{"formula": "amorphous In-Ga-Zn-O (In:Ga:Zn = 1:3:6)", "case": "Zn atom (bonded to 4 O; 3.32 Å from the defect) at an O vacancy with one H 3.7 Å away (charge -1; as H on metal; the missing O was bonded to 1 Ga and 3 Zn; the metals nearest to the vacant site are Ga at 1.3 Å, Ga at 1.7 Å, Zn at 2.3 Å, Zn at 3.3 Å and Zn at 3.4 Å)", "xc": "r2SCAN", "remark": "not checked against measurements; a learned potential made the glass; metals trap two of the electrons, and in HSE06 such forms are almost never as stable as charge +1; without the cell's charged background, about 0.2 eV higher per unit of positive charge; with the core hole its sign may differ", "initial-state chemical shift of the Zn 1s binding energy from its mean in the defect-free film [eV]": 0.15, "initial-state zinc 1s core-electron binding energy minus that of the same atom without the defect [eV]": -0.20}
{"formula": "a-InGaZnO4 (cooling rate 3 K/ps)", "case": "Zn atom (bonded to 4 O; 3.51 Å from the defect) at an O vacancy with one H 2.2 Å away (charge -1; as H on metal; the missing O was bonded to 2 Ga and 1 Zn; the metals nearest to the vacant site are Ga at 1.6 Å, Ga at 1.6 Å, Zn at 2.1 Å, Ga at 3.2 Å and Zn at 3.4 Å)", "xc": "r2SCAN", "remark": "not checked against measurements; a learned potential made the glass; metals trap two of the electrons, and in HSE06 such forms are almost never as stable as charge +1; without the cell's charged background, about 0.2 eV higher per unit of positive charge; with the core hole its sign may differ", "initial-state chemical shift of the Zn 1s binding energy from its mean in the defect-free film [eV]": -0.09, "initial-state zinc 1s core-electron binding energy minus that of the same atom without the defect [eV]": -0.08}